Simulation summary

| compound | symmetry | functional | result |
|---|---|---|---|
| MnNb3P4 | P6_3/mmc | r²SCAN+rVV10 | cell volume per atom 16 Å3/atom |
| CoP2 | P21/c | r²SCAN | cell volume per atom 13 Å3/atom |
| ScSi | Cmcm | r²SCAN | formation enthalpy -0.7 eV per atom |
| ordered Hf0.5Ti0.5CrGe | P-62m | r²SCAN | cell volume per atom 16 Å3/atom |
| AlNa4NH4 | Cmc2_1 | r²SCAN+rVV10 | theoretical band-gap energy 2.3 eV |
| Y2Si3 | Imm2 | r²SCAN | formation enthalpy -0.7 eV per atom |
| Zn4Ta2N | P312 | r²SCAN | cell volume per atom 14 Å3/atom |
| Pd6Ni2Te | Cmmm | r²SCAN | G 53 GPa; Young's modulus 142 GPa |